Computed values

Sr4Ti3O10 (space group I4/mmm) / PBEsol-1/2 / Eg^dir − Eg (PBEsol-1/2) 0.36 eV
Cd3ZnO4 (space group Pmn21) / PBEsol-1/2 / Eg^dir − Eg (PBEsol-1/2) 0.00 eV
Ca3Ga3N5 (space group P-1) / PBEsol-1/2 / Eg^dir − Eg (PBEsol-1/2) 0.00 eV
gallium(III) telluride (Ga₂Te₃) (space group Cc, #9) / PBEsol-1/2 / Eg^dir − Eg (PBEsol-1/2) 0.11 eV
ordered Sc₀.₅Ga₀.₅N (space group Pna2₁, #33) / PBEsol-1/2 / Eg^dir − Eg (PBEsol-1/2) 0.03 eV